First-principles data

* monoclinic V3Tc2F15 (Cc, no. 9): r²SCAN+U magnetic moment 0.1 μB per atom
* tetragonal NaPa(AsO4)2 (I-4, no. 82), ion: Na, by: vacancy: the learned potential PET-MAD (on structures that it relaxed and DFT didn't) migration barrier for Na by vacancies, by a learned potential 2.02 eV
* vacancy-ordered double perovskite K2PtBr6, start: r²SCAN: GW (G₀W₀@r²SCAN) calculated band gap 3.0 eV
* rhombohedral MnTeBr6 (R3, no. 146): r²SCAN+U+rVV10 (remark: the magnetic order is undecided) largest atomic moment 4.55 μB, magnetisation 0.00 T, lead of parallel spins over the best other order 0.0 meV per magnetic atom
* TiMn6Ge6 (Immm): r²SCAN largest atomic moment 2.48 μB, magnetisation 0.87 T, size of the spin polarisation at Fermi level 13 %, lead of parallel spins over the best other order 49 meV per magnetic atom
* tetragonal KCaBi (P4/nmm, no. 129): HSEsol magnetic moment 0.0 μB per atom
* Cs2TlFeF6 (Fm-3m): GGA-PBE volume 21 Å³ per atom
* hexagonal KBaZn2As2 (P6_3/mmc, no. 194): r²SCAN magnetic moment 0.0 μB per atom
* cubic Ba2NiUO6 (Fm-3m, no. 225): HSE calculated band gap 3.4 eV
* orthorhombic SrPbHf2O6 (Pmn2_1, no. 31): GGA-PBE formation energy -2.9 eV per atom
* monoclinic CoB2O3F2 (Cm, no. 8): r²SCAN+rVV10 calculated band gap 1.9 eV
* rhombohedral Na3PbCr3O8 (R-3m, no. 166): HSE narrowing of the HSE06 gap on aligning the spins 0.36 eV, HSE06 gap with parallel spins 2.74 eV
* tetragonal Zr2HgGe2Te2 (I4/mmm, no. 139): r²SCAN magnetic moment 0.0 μB per atom
* Sc2RuB6 (Cmmm): GGA-PBE bulk modulus 219 GPa
* orthorhombic LaIrGe (Pnma, no. 62), spin polarisation off: r²SCAN calculated band gap 0.0 eV; vs lab value: LaIrGe (tI12 (LaPtSi), I41md): band gap = 0 eV (a metal, no gap)
* BaAg2Hg2O4 (P4/nbm): r²SCAN+rVV10 calculated least direct gap 1.71 eV
* monoclinic SrScF5 (C2/c, no. 15): r²SCAN electronic permittivity by r2SCAN 2.06
* hexagonal LiCo3B2 (P6/mmm, no. 191): r²SCAN largest atomic moment 1.14 μB, size of the spin polarisation at Fermi level 69 %
* cubic Ni3GeH (Pm-3m, no. 221): r²SCAN formation energy -0.2 eV per atom
* monoclinic CdP8Te (P2, no. 3): r²SCAN+rVV10 formation energy -0.1 eV per atom
* Na3MgNbO5 (C2/m), metal: Na: r²SCAN reduction limit against Na 0.00 V, capacity for Na of the first step of reduction 0 mAh/g, oxidation limit against Na 2.90 V, capacity for Na of the first step of oxidation 201 mAh/g
* orthorhombic BaBiO2I (Cmcm, no. 63): r²SCAN with spin-orbit coupling spin splitting at the valence edge in r2SCAN 0.000 meV, Rashba coefficient of the valence edge in r2SCAN 0.00 eV Å, spin splitting at the conduction edge in r2SCAN 0.000 meV, Rashba coefficient of the conduction edge in r2SCAN 0.00 eV Å, valley splitting of the valence edge in r2SCAN 0.000 meV
* tetragonal ordered Cs0.5K0.5H (I4_1/amd, no. 141): r²SCAN+rVV10 magnetic moment 0.0 μB per atom
* orthorhombic GdNiGe2 (Cmcm, no. 63): r²SCAN magnetic moment 0.0 μB per atom